Computed values

According to PBE+U, NaCr$_{2}$F$_{7}$ (space group C2/c, #15) has a net magnetic moment of 0.00 μB per atom.
According to HSEsol, Sc$_{2}$O$_{3}$ (space group R3m, #160) has a computed band gap of 4.55 eV. In experiments on Sc2O3 (Ia-3), the band gap is 5.9 eV (single crystal).
According to TPSS, B2 VMn (shear strain of +5.4% between the [001] and [110] directions) (remark: doubtful) has a density of states within about 0.2 eV of the Fermi level of 0.322 states/eV per atom.
At the PBE+D3(BJ) level, ScPSe$_{2}$Te$_{2}$ (space group P$\bar{6}$m2, #187) shows a lattice constant a of 3.690 Å, a lattice constant c of 12.06 Å, a density of 5.709 g/cm³ and a mean distance to the nearest neighbour of 2.738 Å.
At the PBEsol level, Ti$_{3}$AuC (space group Pm$\bar{3}$m, #221) (with the lattice vectors of Ti$_{3}$TlC) shows a density of states within about 0.2 eV of the Fermi level of 0.531 states/eV per atom.
According to LDA, Hf2ZrTiO8 (space group P-42m) (-0.5% biaxial strain in the (001) plane) has a strain normal to the (001) plane of 0.327 %.
At the PET-OMat-S (machine-learned potential) level, CoPt2Ni9 (space group P4/mmm) shows an elastic constant C44 of 121.4 GPa.
According to PBE, Ru2P3 (space group P63/mmc) has a formation energy of -0.09 eV per atom.
At the LDA level, CrMnSe2 (space group P-3m1) (at 2.5 GPa) (remark: not the ground state; doubtful: it relaxed to a cell whose proportions differ from the given one's by over 8%) shows a volume of 14.0 Å³ per atom.
According to PBE, LiSr3TaO6 (space group R-3c) has a volume of 14.5 Å³ per atom.
According to PBE, Fe$_{3}$TlTe$_{3}$ (space group P6$_{3}$/m, #176) (+2.4% [0001] uniaxial strain, lateral dimensions fixed) has a net magnetic moment of 0.89 μB per atom.
At the PBE level, NbWMoSi$_{6}$ (space group Imm2, #44) (under an applied pressure of 4 GPa) shows a density of states within about 0.2 eV of the Fermi level of 0.251 states/eV per atom.
According to PBE, ordered Ba$_{0.5}$Sr$_{0.5}$Sb$_{2}$O$_{6}$ (space group P2/m, #10) ((001) in-plane biaxial strain of -0.75%) has a longest distance from Ba to its first shell of neighbours of 2.689 Å and a strain normal to the (001) plane of 0.693 %.
At the PBE level, ordered YRe$_{2}$Si$_{0.5}$Ge$_{0.5}$C (space group Amm2, #38) (+2.4% biaxial strain in (001), no Poisson relaxation) shows a density of states within about 0.2 eV of the Fermi level of 0.544 states/eV per atom, an energy relative to the unstrained cell of 22.07 meV/atom and a mean in-plane stress, positive in tension of 9.216 GPa.
According to r2SCAN, ordered Ta$_{1.5}$Nb$_{0.5}$CrN$_{3}$ (space group Pm, #6) (ferromagnetic configuration) (remark: doubtful: it includes the strain energy of another functional's geometry) has a formation energy of -0.95 eV per atom.
At the r2SCAN level, SnHgSeTe (space group Pmm2, #25) shows a longest distance from Sn to its first shell of neighbours of 3.365 Å.